Calculated properties

formula; symmetry; method; average distance from the Rb site to its first coordination shell [Å]
Rb2HSeI; P2_1/m; r²SCAN; 3.467